First-principles data

r2SCAN on HSE06 geometries predicts that N_{O} in indium gallium zinc oxide (P2/m, No. 10) (Ga and Zn ordered in rows, charge +1, spin 1, on the O site with 2 Ga and 2 Zn at a mean 1.99 Å, about Cs symmetry, nucleus: N with 1 Ga at 1.95 Å and 2 Zn at 2.04 to 2.05 Å, part of the defect and with the most spin) (remark: this charge is never the stable one) has a ¹⁴N nuclear quadrupole coupling constant of -4.32 MHz and a local spin population from Voronoi analysis of 1.378 electrons.

optB88-vdW//r2SCAN+rVV10 predicts that tricarbonyl(trimethylenemethane)ruthenium adsorbed on a full inhibitor layer of pyridine (bound by pyridine → pyridine*; 2.5 per nm²) on bare Ru(0001) (1.57 nm² cell) (remark: not checked against measurements) has a non-dissociative adsorption energy (negative if bound) of -0.74 eV.

HSE06 (relaxed in HSE06) + transition-state theory with r2SCAN prefactors gives V_O in a-In2O3 (sample #2, 180 atoms) (remark: a learned potential made the glass; not checked against measurements; corrected for the glass's own relaxation) an Arrhenius E_a of defect diffusivity D, charge +2, 100–400 °C of 0.95 eV and a log10 of the diffusion pre-exponential factor D_0 in cm²/s, charge state +2, 100 to 400 °C of -1.7.

r2SCAN+rVV10 predicts that one Ir atom adsorbed on 4% biaxially tensile-strained free-standing monolayer h-BN with a single B vacancy (remark: not checked against measurements; leaving the opening costs more) has a permeation barrier across the sheet, referenced to the landing site of 1.12 eV.

PBEsol on HSE06 geometries gives C_{Si}–O_{i} in beta-trisilicon tetranitride (charge -1, spin 1/2, about C1 symmetry, nucleus: Si with 4 N at 1.71 to 1.75 Å, 1.71 Å from the atom with the most spin) (remark: this charge is never the stable one) a local spin population from Voronoi analysis of 0.009 electrons.

DFT (r2SCAN) gives Ag on Ga's site in β-Ga2O3 (C2/m) (on the Ga site with 6 O neighbours at a mean 2.00 Å, net spin 0 μB at charge +2 and 1 μB at charge +1) (remark: one charge would lose its carrier to a band; such energies were too low in their lab check) a vertical emission energy for radiative electron capture at charge state +2 of 2.44 eV.

r2SCAN+rVV10 predicts that polar orthorhombic (Pca21) Hf0.5Zr0.5O2 with Sc on 6.25% of the cation sites and compensating vacancies on 1.56% of the O sites (+1% biaxially strained (001) film, disorder represented by a single Hf15Zr15Sc2O63 SQS, concerted polarization flip via Pbcm as the oxygens pass between cations from one side of their plane to the other) (remark: this method missed its lab check; real films switch at far lower fields) has an intrinsic switching field from the maximum slope of the energy path, forward of 16.8 MV/cm and an ideal coercive field from the steepest point of the switching energy profile, backward of 16.3 MV/cm.

LAK on r2SCAN geometries gives a Ga atom (bonded to 5 O at 1.86 to 2.01 Å) in amorphous In-Ga-Zn-O (In:Ga:Zn = 1:2:1) (no defects, quench #3) (remark: such values missed their lab check; a learned potential made the glass) a C_Q(⁷¹Ga) of 8.1 MHz.